Calculated properties

aluminum segregated at the Cu(111)∥W(110) coincidence interface, most favourable solute site, one atom per 1.11 nm² of interface, 10:8 surface-cell matching, twisted by 5.3°, W lattice strained -0.3% and -2.3%; r2SCAN (remark: an idealized interface, with no sites tried inside the W); nearest Cu neighbor distance of the Al solute 2.46 Å; nearest W neighbor distance of the Al solute 2.69 Å; net atomic charge of the Al solute (Bader) 1.72 e; V_Vor(Al solute) 12.7 Å^3